Computed values

compound, space group, case, theory, remark, maximum zone-center phonon frequency (no LO-TO splitting) [cm-1]
Co₅Nb₂W, No. 44, -, MACE-MPA-0 (machine-learned potential), without LO-TO splitting, 225
Mn2SiSe4, I-42m, -, PET-OMat-S (machine-learned potential), doubtful: it relaxed to a cell whose proportions differ from the given one's by over 8%; without LO-TO splitting, 399
AlLu₂O₆Sc, No. 12, uniaxial strain ε = -1.5% along [010], DFT-PBEsol, without LO-TO splitting, 737
HfK₂Li₂Se₄, No. 12, -, HISS, without LO-TO splitting, 434
CaO₆SZr, No. 149, -, DFT-PBEsol, without LO-TO splitting, 736
Au₄Li, No. 71, -, DFT-PBEsol, without LO-TO splitting, 324
CoFeO₄, No. 44, -, MACE-MPA-0 (machine-learned potential), without LO-TO splitting, 501
C₆H₅N₃OS, No. 4, -, r2SCAN+D3(BJ), without LO-TO splitting, 3213